{"formula": "bare Si(111), with adatoms and rest atoms (2×2)", "case": "surface Si atom (bonded to 4 Si; 2.0 Å below the adsorbate-free surface's top heavy atom; one of 2 alike) beside reacted BCl3 (split into BCl2 (on Si) and Cl (on Si)), adsorbate coverage of 0.65 per nm²", "xc": "r2SCAN+rVV10", "remark": "the real surface's full reconstruction is left out; other products may be lower", "shortest bond length Si-Si [Å]": 2.32, "longest bond length Si-Si [Å]": 2.40}